First-principles data

* the gas-phase dissociation GaMe2(PH3)⁻ (in loosely held pieces) → GaMe2⁻ + PH3: ωB97M-V//ωB97X-D3(BJ) (remark: not checked against measurements) dissociation energy at 0 K 0.13 eV
* amorphous ternary oxide containing indium and gallium in a mole ratio of 1 to 5, O atom (bonded to 3 Ga; to 4 Ga without the defect; 3.33 Å from the defect) at interstitial H (charge +1; as a hydroxyl; nearest metals Ga at 2.5 Å, Ga at 2.6 Å, In at 2.7 Å, Ga at 3.2 Å and Ga at 3.4 Å): DFT-r2SCAN (remark: not checked against measurements; a learned potential made the glass; includes a lasting rearrangement of the glass; without the cell's charged background, about 0.2 eV higher per unit of positive charge; with the core hole its sign may differ) initial-state O 1s binding-energy shift (relative to its element's mean in the defect-free film) 0.00 eV, initial-state O 1s binding-energy shift (relative to the same atom without the defect) 0.22 eV
* Gd/F co-substituted polar orthorhombic HfO₂, Gd at 12.5% of the cation sublattice and F at 6.25% of the anion sublattice, stress-free, Hf₂₈Gd₄O₆₀F₄ SQS supercell, one configuration: DFT-PBEsol (remark: not checked against measurements) lattice constant a 5.265 Å, lattice constant b 5.073 Å, lattice constant c 5.109 Å
* amorphous In-Ga-Zn oxide (In:Ga:Zn = 1:2:1), O atom (bonded to 1 In and 2 Ga; 3.79 Å from the defect) at interstitial H (charge +1; as a hydroxyl; nearest metals Ga at 2.3 Å, Ga at 2.4 Å, In at 2.8 Å, Ga at 2.9 Å and In at 3.0 Å): DFT-r2SCAN (remark: such values missed their lab check; a learned potential made the glass; includes a lasting rearrangement of the glass) quadrupole coupling C_Q of ¹⁷O 5.24 MHz, field-gradient asymmetry η 0.29
* InGaZnO₄, recoiling O atom, layered, Ga/Zn-ordered structure, axes b < a < c, bonded to 3 In and 1 Zn, 182-atom cell at 0 K, kicked about 3° off [010], 43° from pointing at a bonded neighbour, on a line that passes 0.2 Å from the O atom 3.3 Å ahead, one trajectory after a recoil of 14.3 eV: RPBE on r2SCAN geometries (remark: not checked against measurements; may be off, as a trajectory didn't conserve energy well; may depend on the k-points and the cell's size) potential energy over the perfect crystal's (at the trajectory's highest frame) 10.74 eV
* amorphous ternary oxide containing gallium and zinc in a mole ratio of 5 to 1, Ga atom (bonded to 4 O; 2.92 Å from the defect) at an O vacancy holding two H (charge 0; as two H on metals; the missing O was bonded to 3 Ga; nearest metals Ga at 1.7 Å, Ga at 1.9 Å, Ga at 2.0 Å, Ga at 3.2 Å and Zn at 3.2 Å): DFT-r2SCAN (remark: not checked against measurements; a learned potential made the glass; includes a lasting rearrangement of the glass; with the core hole its sign may differ) initial-state Ga 1s binding-energy shift (relative to its element's mean in the defect-free film) -0.12 eV, initial-state Ga 1s binding-energy shift (relative to the same atom without the defect) 0.12 eV
* the gas-phase abstraction MoH2(EtCp)2 + H → MoH2(cyclo[C(CH2CH2)CHCHCHCH])(EtCp) + H2: ωB97M-V//ωB97X-D3(BJ) Eckart tunneling factor at the highest transition state (100 °C) 3.8, Eckart tunneling factor at the highest transition state (200 °C) 2.3, Eckart tunneling factor at the highest transition state (300 °C) 1.7, Eckart tunneling factor at the highest transition state (400 °C) 1.5
* MgO in Fm-3m, complex of a substitutional Ga impurity at the Mg site and interstitial H, q = 0, C3v: DFT-r2SCAN bond length H-Ga (at the defect) 1.460 Å, net spin moment 0 μB
* InAlP₂ in P-4m2, substitutional Sc impurity at the In site: DD-RSH-CAM only stable charge 0.00 e
* O added to a Si dangling bond backed by two C and one N, near the interface between nitrided SiO₂ and the (11-20) face of 4H-SiC, site 0.7 Å into 4H-SiC from slab interface 2: DFT-HSE06 (remark: one site in one model) net spin moment (charge state 0) 1 μB, length of the O atom's shortest bond, to Si (charge state 0) 1.637 Å, intrinsic atomic orbital (IAO) charge of the O atom (charge state 0) -0.52 e, largest Hirshfeld spin of one atom, on O (charge state 0) 0.79 μB
* amorphous ternary oxide containing gallium and zinc in a mole ratio of 2 to 1, O atom (neighbours Ga at 1.84 Å (which has 4 O), Ga at 1.87 Å (5 O), Zn at 2.08 Å (4 O), Zn at 2.17 Å (5 O); 2.47 Å from the defect) at an O vacancy (charge +2; the missing O was bonded to 3 Ga; nearest metals Ga at 2.4 Å, Ga at 2.5 Å, Ga at 2.6 Å, Ga at 2.8 Å and Zn at 3.0 Å): r2SCAN with half a core hole (remark: such values missed their lab check; a learned potential made the glass; includes a lasting rearrangement of the glass) shift of the onset of the O K-edge absorption (relative to the same atom without the defect) 0.39 eV, shift of the centroid of the O K-edge absorption (relative to the same atom without the defect) -0.16 eV
* α-quartz GeO₂ in P3₁21, complex of a substitutional Y impurity at the Ge site and a substitutional Y impurity at the Ge site, charge 0, atom: O with 1 O at 1.47 Å, 1 Ge at 1.81 Å and 1 Y at 2.52 Å, part of the defect: DFT-r2SCAN Bader charge of O (ground state) -0.74 e, change in the Bader charge of O (from the perfect crystal) 0.52 e
* HF₂⁻-mediated Ta–O bond scission in the Ta₂O₅ model cluster TaO(OH)₂-OTaO(OH)₂ in water, 2 additional explicit water molecules, 1 M etchant, pathway in which the metal first binds the incoming group: LC-ωPBE-D3(BJ)/SMD//B3LYP-D4 (remark: this method missed its lab check; the change with temperature is unreliable; the metal has fewer neighbors than in many solids, so may react far more easily than its film; the metal may hold too few waters; ωB97M-V's barriers on metals are below measured ones; forms with a further bridge, which can be much lower, were left out) log10 of the Eyring rate per bond in s⁻¹ (80 °C, 1 mol/L of etchant) 2.0
* Co in place of one Ru atom in the top plane of the Ru(10-11) surface: rev-vdW-DF2 (remark: this method missed its lab check on pure metals; reference state: a lower magnetic state may have been missed) segregation energy (from the like site 4.4 Å deep, negative if this site is favored) -0.34 eV
* HfO₂ in Pca2₁, complex of a substitutional La impurity at the Hf site and a substitutional Y impurity at the Hf site, charge -1, spin 1/2, about C1 symmetry, nucleus: Hf with 7 O at 2.03 to 2.27 Å, 2.06 Å from the atom with the most spin: DFT-HSE06 (remark: this charge is never the stable one; the electron may be partly the host's own; the isotropic part lacks core polarization) principal ¹⁷⁷Hf hyperfine value (smallest in size) -24.4 MHz, principal ¹⁷⁷Hf hyperfine value (middle in size) -25.3 MHz, principal ¹⁷⁷Hf hyperfine value (largest in size) -27.1 MHz
* formation of 2 SiH₃* from Si₂H₆* on Rh(211) with acac preadsorbed at an areal density of 1.7 nm⁻², 1.78 nm² cell, acac: acetylacetonate: optB88-vdW//rev-vdW-DF2 (remark: not checked against measurements; it may split as it lands; an adsorbed state may be short-lived) reaction energy (each species adsorbed separately) -3.66 eV
* cyclo[C(CH₃)(NCH₃)N(CH₃)SiH] on the mixed Ni/Si-terminated (010) surface of NiSi (b < a < c setting): rev-vdW-DF2 (remark: some starts fell apart, so it may be short-lived) shortest bond from adsorbate N to surface Si 1.80 Å, shortest bond from adsorbate Si to surface Ni 2.21 Å, longest C-N bond length within the adsorbate 1.57 Å, C-C bond length within the adsorbate 1.51 Å, C-Si bond length within the adsorbate 1.95 Å, Si-H bond length within the adsorbate 1.50 Å
* zincblende ZnTe, interstitial H, charge +1, C3v symmetry, local vibrational mode: the 2nd highest of 2, a bend or wag of H across its bonds to Te and Zn, 2-fold degenerate: DFT-r2SCAN (remark: less sure, as it changed much with one k-point) harmonic wavenumber 322 cm-1, harmonic wavenumber (D in place of the defect's H) 241 cm-1
* low quartz (SiO₂), complex of a substitutional Mg impurity at the Si site and a substitutional N impurity at the O site, ground-state structure at each charge state q: DFT-HSE06 (remark: the supercell may bias an open shell's anisotropy; not checked against measurements) lowest principal value of the elastic dipole (positive if it expands the crystal) (charge 0) -23.8 eV, middle principal value of the elastic dipole (positive if it expands the crystal) (charge 0) 0.8 eV, highest principal value of the elastic dipole (positive if it expands the crystal) (charge 0) 13.1 eV
* zincblende InP in F-43m, substitutional Ti impurity at the In site, charge state +1: PBEsol (partly with r2SCAN force constants) + T-matrix (remark: not checked against measurements; the defect's scattering is probably a little low; a charged defect's resonance can depend on the cell's size) lowest resonant phonon-scattering frequency (sharp or broad, from the scattering phase shifts) 2.8 THz
* alpha-Al₂O₃ in R-3c, complex of a substitutional C impurity at the Al site and a substitutional Hf impurity at the Al site, charge +1, spin 1/2, about C3 symmetry, nucleus: Hf with 6 O at 1.99 to 2.08 Å, part of the defect, 3.09 Å from the atom with the most spin: PBEsol on HSE06 geometries (remark: this charge is never the stable one; the isotropic part lacks core polarization) isotropic ¹⁷⁷Hf hyperfine coupling a -3.74 MHz, axial ¹⁷⁷Hf hyperfine coupling b (A∥ = a + 2b) 0.27 MHz
* Al_Cd-doped wurtzite CdSe (P63mc, 1.39% of Cd sites, 2.4×10²⁰ cm⁻³), periodically repeated neutral impurity, at the pure host's r2SCAN+rVV10 lattice constants, SOC not included: DFT-r2SCAN (remark: the same calculation in HSE06 missed its lab check) calculated change in the band gap on doping (between the host-like band edges) -0.007 eV
* diffusion of the pair of substitutional Cu and a vacancy on Ru sites along the Σ3 (112)[1-10] symmetric tilt grain boundary in CsCl-type RuAl: DFT-PBEsol (remark: not checked against measurements) segregation energy from the same defect in bulk RuAl (negative if bound) -0.35 eV
* amorphous ternary oxide containing indium and zinc in a mole ratio of 2 to 1, O atom (bonded to 1 In and 3 Zn at 1.92 to 2.18 Å), non-defective cell, melt-quench realization 4: LAK on r2SCAN geometries (remark: such values missed their lab check; a learned potential made the glass; the sign means little, as η is near 1) quadrupole coupling C_Q of ¹⁷O -2.29 MHz